Ge3Si [P-4m2] was studied in PET-OMat-S (machine-learned potential), where its cell volume per atom equals 23 Å^3/atom.

Within r2SCAN+D3(BJ), Sb substituting for Te in NbWSe2Te2 [P-6m2] (25% Sb) is found to have a mean density of states in a window of roughly ±0.4 eV centred on EF of 0.387 states/eV per atom.

The (101) surface of CsMn2P2 [I4/mmm] (7.4 Å film) was studied in LDA, where its net magnetic moment μ equals 1.0 μ_B/atom.

Within PBE0@PBE, the (11-20) wurtzite cadmium telluride surface (13.8 Å thin film) is found to have an ionization potential of 6.1 eV. Experimentally, CdTe (F-43m) has an ionisation energy of 5.8 eV.